Simulation summary

formula; system; theory; remark; parent bulk phase energy with the monoclinic (P21/c) bulk set to zero [meV per cation]
vacuum-separated Hf0.5Zr0.5O2 (010) slab containing 3 cation planes and constructed from the non-centrosymmetric orthorhombic structure (space group Pca2_1); polar axis c, Hf and Zr in alternate planes, bare; LDA on r2SCAN+rVV10 geometries; not checked against measurements; 43.3
freestanding HfO2 membrane with (112) faces and 8 cation layers, derived from the tetragonal P42/nmc polymorph; indexed on a 3.6 × 3.6 × 5.2 Å cell, 2×1 cell, bare; r2SCAN+rVV10; not checked against measurements; 127.8